r2SCAN+rVV10 with HSE06 band edges run on hexagonal ZnS(10-10) [4H polytype] covered by tetragonal YSi2(001) (remark: this method failed a lab check: a barrier's change between two metals on one substrate) finished: Ec − EF at the interface = 1.78 eV, EF − Ev at the interface = 1.66 eV
r2SCAN run on LiGeS2 (P-1) finished: computed band gap = 2.4 eV